First-principles data

Q: What does r2SCAN meta-GGA give for Tb3MgCd2 [Cmmm]?
A: The resistivity at 300 K is 66.4 μΩ cm.

Q: What does r2SCAN meta-GGA give for NaCl-type ScSe?
A: The resistivity at 300 K is 55.8 μΩ cm.

Task: estimate the r2SCAN meta-GGA result for rock salt ZrN.
Answer: resistivity at 300 K 14.4 μΩ cm
Experiment gives it a resistivity of 21 μΩ cm (fcc).

Task: estimate the r2SCAN meta-GGA result for SrCu4P3 [P4/mmm].
Answer: resistivity at 300 K 20.3 μΩ cm

Q: What does r2SCAN meta-GGA give for Ba3O2Cl [P-3m1]?
A: The resistivity at 300 K is 61.4 μΩ cm.

Task: estimate the r2SCAN meta-GGA result for Sr2CaSn2N2 [P21/m].
Answer: resistivity at 300 K 37.5 μΩ cm

Task: estimate the r2SCAN meta-GGA result for Mo3B4 [Immm].
Answer: resistivity at 300 K 23.6 μΩ cm

Q: What does r2SCAN meta-GGA give for Zr8Sn4CN3 [P-3m1]?
A: The resistivity at 300 K is 21.4 μΩ cm.

Task: estimate the DFT (PBEsol) result for Ni2TiIn [Fm-3m].
Answer: resistivity at 300 K 61.6 μΩ cm

Q: What does r2SCAN meta-GGA give for Ca2ZrN2 [P-3m1]?
A: The resistivity at 300 K is 15.7 μΩ cm.

Task: estimate the r2SCAN meta-GGA result for La2Pt4Ga3 [Cmce].
Answer: resistivity at 300 K 140.5 μΩ cm

Q: What does r2SCAN meta-GGA give for CaRuB [P4/nmm]?
A: The resistivity at 300 K is 19.9 μΩ cm.

Task: estimate the DFT (PBEsol) result for α-Ta2C.
Answer: resistivity at 300 K 14.7 μΩ cm
Experiment gives Ta2C (P-3m1) a resistivity of 49 μΩ cm (293 K).

Task: estimate the r2SCAN meta-GGA result for ScMg2Ni [I4/mmm].
Answer: resistivity at 300 K 18.1 μΩ cm

Q: What does r2SCAN meta-GGA give for NdRe2Ge2 [C2/m]?
A: The resistivity at 300 K is 71.6 μΩ cm.

Q: What does r2SCAN meta-GGA give for Hf4ZrC4 [C2/m]?
A: The resistivity at 300 K is 19.2 μΩ cm.

Task: estimate the r2SCAN meta-GGA result for LaPt5 [P6/mmm].
Answer: resistivity at 300 K 22.2 μΩ cm

Q: What does r2SCAN meta-GGA give for RhPt3Sb8 [P2/m]?
A: The resistivity at 300 K is 25.1 μΩ cm.

Q: What does r2SCAN meta-GGA give for Ti2CuGe4 [Cmcm]?
A: The resistivity at 300 K is 36.1 μΩ cm.

Task: estimate the r2SCAN meta-GGA result for Y2Ir3Si [R-3m].
Answer: resistivity at 300 K 34.5 μΩ cm

Q: What does r2SCAN meta-GGA give for Ti2AlN [P63/mmc]?
A: The resistivity at 300 K is 17.9 μΩ cm.
When Ti2AlN (P63/mmc) is measured, the resistivity is 25 μΩ cm (MAX phase, 300 K, residual resistivity ratio 8.5).

Q: What does r2SCAN meta-GGA give for La2CuGa [Pmmn]?
A: The resistivity at 300 K is 130.1 μΩ cm.

Task: estimate the r2SCAN meta-GGA result for Hf2TaSi2 [P4/mbm].
Answer: resistivity at 300 K 15.6 μΩ cm

Q: What does r2SCAN meta-GGA give for Nb3AlC2 [P63/mmc]?
A: The resistivity at 300 K is 57.9 μΩ cm.

Task: estimate the r2SCAN meta-GGA result for YThN2 [P4/mmm].
Answer: resistivity at 300 K 13.1 μΩ cm

Task: estimate the DFT (PBEsol) result for B1 NbC.
Answer: resistivity at 300 K 17.6 μΩ cm
Experimentally, NbC (Fm-3m) has a resistivity of 50 μΩ cm (298 K, approximate value, very pure stoichiometric carbide).

Q: What does DFT (PBEsol) give for Mg2Ga [P-62c]?
A: The resistivity at 300 K is 29.4 μΩ cm.

Q: What does r2SCAN meta-GGA give for LaAu2Al3 [P6/mmm]?
A: The resistivity at 300 K is 11.4 μΩ cm.

Q: What does DFT (PBEsol) give for Nd3Cu4Sn2Ge2 [Immm]?
A: The resistivity at 300 K is 22.8 μΩ cm.

Task: estimate the r2SCAN meta-GGA result for Y5HfN5 [C2/m].
Answer: resistivity at 300 K 31.9 μΩ cm

Q: What does r2SCAN meta-GGA give for α-WB?
A: The resistivity at 300 K is 14.9 μΩ cm.
In the lab, WB (β, orthorhombic Bf CrB-type, Cmcm) shows a resistivity of 25 μΩ cm.

Q: What does r2SCAN meta-GGA give for AcIr2Sn2 [P4/nmm]?
A: The resistivity at 300 K is 44.6 μΩ cm.